DFT results

Calculations on In₂O₃ (Ia-3) doped with iodine to 9.5×10²⁰ cm⁻³ (2.08% of the oxygen sites) (neutral dopants in a periodic supercell, undoped r2SCAN lattice parameters, without SOC) with HSE06 on r2SCAN geometries (remark: not checked against measurements) yield a calculated mean energy of the second-lowest I p level in the gap (above the valence band edge) of 0.68 eV, a calculated bottom of the second-lowest I p level in the gap (above the valence band edge) of 0.67 eV, a calculated top of the second-lowest I p level in the gap (above the valence band edge) of 0.70 eV, a filling of the second-lowest I p level in the gap of 100 % and a share on I of the second-lowest I p level in the gap of 27 %.